First-principles data

| crystal | space group | method | result |
|---|---|---|---|
| tetragonal Rb2MnHCl6 | I4/mmm | r2SCAN+U+rVV10 shifted to the HSE06 gap | static refractive index n(0) 1.85; optical permittivity ε_opt 3.43; n at 589 nm 1.96; Δn (long-wavelength limit) 0.087; birefringence (λ = 589 nm) 0.184; direct optical absorption onset E_onset at 1 μm⁻¹ 2.65 eV |
| cubic Cs2TlCuF6 | Fm-3m | r2SCAN shifted to the HSE06 gap | static refractive index n(0) 2.15; optical permittivity ε_opt 4.64; n at 589 nm 3.11; direct optical absorption onset E_onset at 1 μm⁻¹ 1.71 eV; computed blueshift of the absorption onset from the bandgap 0.01 eV; direct optical absorption onset E_onset at 10 μm⁻¹ 1.84 eV |